Simulation summary

FN<sub>2</sub>Sr<sub>2</sub> (C2/c, monoclinic)
functional: r2SCAN meta-GGA
stiffness matrix element C<sub>46</sub>: 0.0 GPa

Bi2PdAuO6 (P21/c)
functional: r2SCAN meta-GGA
stiffness matrix element C<sub>46</sub>: 3.1 GPa

C3H8CaNO7P (P21)
functional: r2SCAN+rVV10
stiffness matrix element C<sub>44</sub>: 18.0 GPa
stiffness matrix element C<sub>55</sub>: 33.3 GPa
stiffness matrix element C<sub>66</sub>: 15.6 GPa
stiffness matrix element C<sub>15</sub>: -3.3 GPa
stiffness matrix element C<sub>25</sub>: -1.1 GPa
stiffness matrix element C<sub>35</sub>: 1.0 GPa

Mg<sub>4</sub>PdPt<sub>3</sub> (R-3m, rhombohedral)
functional: r2SCAN meta-GGA
remark: elastically unstable
stiffness matrix element C<sub>11</sub>: 193 GPa
stiffness matrix element C<sub>12</sub>: 112 GPa
stiffness matrix element C<sub>13</sub>: 72.2 GPa
stiffness matrix element C<sub>33</sub>: 233 GPa
stiffness matrix element C<sub>44</sub>: 3.2 GPa
stiffness matrix element C<sub>14</sub>: -53.9 GPa